Computed values

amorphous SiO2 with a surface OH density of 4.1 nm⁻², band of the bend of OH bonded to Hf and Si (one mode per cell) at the reacting site after the step O-H* + O-Hf(OMe)3* → (O)2Hf(OMe)2* + MeOH (earlier: Hf(OMe)4 monomer binds at O-H and loses OMe as MeOH), in-plane cell area of 1.5 nm² | GGA-PBEsol (remark: such values missed their lab check in r2SCAN+rVV10; one small patch, and a learned potential made the glass; the product may have lower forms) | harmonic frequency: 1025 cm-1
β-Si3N4(10-10) with 4.5 NH2 and 4.5 NH per nm², band of the Si-N stretch of NH2 bonded to Si (mixed with the antisymmetric Si-N stretch of NH bonded to two Si; 4 modes per cell) at the reacting site before the step N-H* + Hf(NMe2)4 → N-Hf(NMe2)3* + HNMe2, 1.3 nm² cell | rev-vdW-DF2 (remark: such values missed their lab check in r2SCAN+rVV10) | intensity-weighted ⟨ν̃_harm⟩: 827 cm-1